Formula & System & Theory & Density of states within about 0.2 eV of the Fermi level [states/eV per atom] & Mean Fermi velocity [10⁵ m/s] & Energy relative to the unstrained cell [meV/atom] & Uniaxial stress, positive in tension [GPa] \\
\hline
TiAl3-type Pd3In & +1.5% strain applied along the [110] axis & r²SCAN & 0.355 & 7.352 & 1.072 & 1.417 \\